Crystal; Symmetry; System; Theory; Result
CaAg2PbSSe3; P1; at 1 GPa; DFT-r2SCAN; DOS near E_F (about ±0.2 eV) 0.455 states/eV per atom
Ni6SnZn; P-6m2; -; DFT-PBEsol; magnetic moment per atom 0.12 Bohr magnetons per atom